{"compound": "Sr3HfTi2O9", "space_group": "P4/mmm, tetragonal", "system": "+2.25% shear strain between [100] and [001]", "method": "DFT-PBE", "remark": "doubtful: the cell may not be fully relaxed", "average nearest-neighbor distance [Å]": 2.134}
{"compound": "ZrNI", "system": "sheet", "method": "DFT-PBEsol", "average nearest-neighbor distance [Å]": 2.440, "thickness t measured between outermost atomic centres [Å]": 6.905, "lattice parameter a [Å]": 3.691, "average distance from the I site to its 6 nearest neighbors [Å]": 3.201}
{"compound": "Fe2Co4InAl", "space_group": "R-3m, rhombohedral", "system": "+3.6% biaxial strain in the (0001) plane, other dimensions held", "method": "DFT-PBEsol", "average nearest-neighbor distance [Å]": 2.424, "distance from cobalt to the closest atom in its first coordination shell [Å]": 2.386, "largest Co–ligand distance in the first coordination shell [Å]": 3.056}
{"compound": "scandium pyrosilicate", "space_group": "C2/m, monoclinic", "system": "on the lattice of Er2Si2O7", "method": "DFT-PBEsol", "average nearest-neighbor distance [Å]": 1.755, "average distance from the Sc site to its 6 nearest neighbors [Å]": 2.214}